Simulation summary

r2SCAN on r2SCAN+rVV10 geometries predicts that a surface Rh atom (bonded to 9 Rh, and to N and Hf of the adsorbate; 0.2 Å above the adsorbate-free surface's top heavy atom; one of 2 alike) beside the adsorbed product of the step Hf(NMe2)4 → Hf(NMe2)3* + NMe2* on bare Rh(111) (coverage 1.01 per nm²) (remark: the product may have lower forms) has a ground-state q_Bader(Rh) of -0.02 e and an atoms-in-molecules (AIM) charge on Rh with the core vacancy present and its charge counted of -0.12 e.